First-principles data

Within r2SCAN and r2SCAN+rVV10, Ba₂YAlS₅ (Cmc2₁) is found to have a wavenumber of the highest-lying longitudinal polar phonon of 507 cm⁻¹.